Computed values

## K<sub>2</sub>AcPuS<sub>4</sub> (P2/m, monoclinic)
hybrid DFT (HSE06) results
calculated least direct gap: 2.48 eV

## ordered NpBr<sub>0.5</sub>Cl<sub>2.5</sub> (Pm, monoclinic)
r²SCAN+rVV10 results
energy above hull: 2 meV/atom
cohesive energy: 4.67 eV/atom
density: 5.85 g/cm³
formation energy with spin-orbit coupling: -2.371 eV/atom

## NbW2Mo3 (Imma)
DFT (r2SCAN) results
interband ε2 (0.5 eV): 30
interband ε2 (0.75 eV): 22
interband ε2 (1 eV): 29
interband ε2 (1.25 eV): 33
interband ε2 (1.5 eV): 33
interband ε2 (2 eV): 27

## Na2PaPuS4 (P2/m)
DFT (r2SCAN) results
volume: 23 Å³/atom

## Sc<sub>2</sub>AuSi<sub>2</sub> (P4/mbm, tetragonal)
DFT (r2SCAN) results
states at Fermi level with spin-orbit coupling: 0.47 per eV per atom

## Na<sub>2</sub>AgCeBr<sub>8</sub> (P-1, triclinic)
r²SCAN+rVV10 results
hole mass (along c): 3.5 m_e
hole mass (at 2° from a): 37 m_e

## Au<sub>2</sub>GeBi (R-3m, rhombohedral)
DFT (r2SCAN) results
absorption of a small sphere in water (400 to 700 nm): 7.4 μm²/μm³
absorption of a small sphere in water (700 to 1350 nm): 1.9 μm²/μm³

## K<sub>2</sub>Li<sub>3</sub>GaO<sub>4</sub> (P2<sub>1</sub>/c, monoclinic)
DFT (r2SCAN) results
electron density of states mass: 0.49 m_e
effective density of conduction states at 300 K: 8.7e+18 per cm³
distance to the next conduction band: 1.25 eV
hole mass: 3.2 m_e
hole density of states mass: 5.5 m_e
effective density of valence states at 300 K: 3.2e+20 per cm³

## EuMg<sub>2</sub>Cu<sub>9</sub> (P6<sub>3</sub>/mmc, hexagonal)
DFT (r2SCAN) results
bulk modulus: 103 GPa

## LiCuPaS3 (P21/m)
DFT (r2SCAN) results
hole mass (along b): 0.67 m_e
hole mass (normal to the ab plane): 43 m_e

## IrPdSb (P2<sub>1</sub>/m, monoclinic)
DFT (r2SCAN) results
states at the Fermi level per eV per atom of its element (Ir 5d): 0.20
states at the Fermi level per eV per atom of its element (Pd 4d): 0.19
states at the Fermi level per eV per atom of its element (Sb 5s): 0.036
states at the Fermi level per eV per atom of its element (Sb 5p): 0.13

## thiourea (CH<sub>4</sub>N<sub>2</sub>S) (Pnma, orthorhombic)
r²SCAN+rVV10 results
bulk over shear modulus: 2.34
longitudinal sound speed: 3.57 km/s
transverse sound speed: 1.86 km/s
mean sound speed: 2.09 km/s
Debye temperature: 285 K
minimum lattice thermal conductivity: 0.86 W/(m K)

## PdPt<sub>14</sub>Sb (Cmmm, orthorhombic)
DFT (r2SCAN) results
formation energy: -0.1 eV/atom

## NbV<sub>2</sub>As<sub>3</sub> (Pmc2<sub>1</sub>, orthorhombic)
DFT (r2SCAN) results
electrons per atom (filled shells, As 4p): 3.7
band centre from the Fermi level (filled shells, As 4p): -3.70 eV

## RhPt<sub>5</sub>Sn<sub>2</sub> (Pbam, orthorhombic), 119Sn Mössbauer spectrum
DFT (r2SCAN) results
isomer shift against CaSnO3 or SnO2 (Sn): 1.43 mm/s
quadrupole splitting (Sn): -0.13 mm/s
field gradient Vzz (Sn): 1.54 ×10²¹ V/m²
field gradient's asymmetry (Sn): 0.45

## PbBi<sub>4</sub>S<sub>7</sub> (Cm, monoclinic)
r²SCAN+rVV10 results
electron mass (along b): 0.14 m_e
electron mass (at 5° from a): 0.24 m_e
electron mass (at 5° from the normal to the ab plane): 1.4 m_e

## Hf<sub>2</sub>Ni<sub>2</sub>Cu<sub>2</sub>InAl (P-4m2, tetragonal)
DFT (r2SCAN) results
states at Fermi level with spin-orbit coupling: 0.40 per eV per atom

## Li<sub>4</sub>Ni<sub>3</sub>Co<sub>3</sub>Sn<sub>2</sub>O<sub>16</sub> (Cm, monoclinic)
r²SCAN+U results
formation energy: -1.5 eV/atom

## Cs2UCl6 (P-3m1)
r²SCAN+U results
mean Bader charge (Cs): 0.89 e
mean Bader charge (U): 2.42 e
mean Bader charge (Cl): -0.70 e

## C8H8N4O2 (P-1)
r²SCAN+rVV10 results
electrons per atom (filled shells, N 2p): 3.4
band centre from the valence band top (filled shells, N 2p): -5.55 eV

## Y3PtZn3Ge2 (P-62m)
DFT (r2SCAN) results
plasma frequency: 2.72 eV
rms Fermi velocity: 3.89 ×10⁵ m/s
resistivity times mean free path: 28.8 ×10⁻¹⁶ Ω m²
lowest plasma frequency: 2.52 eV
highest plasma frequency: 3.06 eV
resistivity times mean free path along best axis: 23.4 ×10⁻¹⁶ Ω m²

## Au<sub>2</sub>In<sub>2</sub>Bi (Cmc2<sub>1</sub>, orthorhombic)
DFT (r2SCAN) results
remark: elastically unstable
elastic constant (C11): 94.3 GPa
elastic constant (C12): 56.4 GPa
elastic constant (C13): 70.2 GPa
elastic constant (C22): 76.5 GPa
elastic constant (C23): 47.5 GPa
elastic constant (C33): 62.0 GPa

## HfZr<sub>2</sub>Ru<sub>3</sub> (P4/mmm, tetragonal)
DFT (r2SCAN) results
unscreened plasma energy of free electrons: 4.52 eV
least unscreened plasma energy over polarisations: 4.37 eV
lowest plasmon: 12.47 eV
sunlight absorbed by an opaque piece: 46 %
daylight through a 10 nm film: 22 %
width of hyperbolic range: 0.00 eV

## TiNiPtGa (I-4m2, tetragonal)
DFT (r2SCAN) results
mean Bader basin volume (Ti): 9.3 Å³
mean Bader basin volume (Ni): 12.8 Å³
mean Bader basin volume (Pt): 20.7 Å³
mean Bader basin volume (Ga): 12.7 Å³